formula, space group, case, functional, remark, result
"slab model of the antipolar orthorhombic Pbca ZrO2 (001) surface (free-standing, 6 cation layers)", -, "orientation given for a 10.1 × 5.3 × 5.1 Å bulk cell, uncapped, yttrium doping in the second cation plane, 2 Y in place of Zr with 1 oxygen vacancy per 53 Å² cell", LDA on r²SCAN+rVV10 geometries, the same calculation in r2SCAN+rVV10 missed its lab check; the doped film is only metastable with the dopants in the middle; includes a rearrangement of a face with the dopants in the middle, Y segregation energy relative to the slab centre (negative if favourable) -0.602 eV per Y
4H-SiC, P63mc, "Sc on Si's site next to Ti on Si's site, 4H polytype, charge 0, spin 1/2, on the quasi-cubic site of Si and the quasi-cubic site of Si, about C1 symmetry, nucleus: Si with 4 C at 1.86 to 1.88 Å, 1.86 Å from the atom with the most spin, mean of 2 alike", HSE06 hybrid DFT, the isotropic part lacks core polarization, eigenvalue of A(²⁹Si) closest to zero 27.7 MHz; ²⁹Si A-tensor principal component of second-largest magnitude 28.4 MHz; ²⁹Si principal hyperfine coupling constant of largest magnitude 29.7 MHz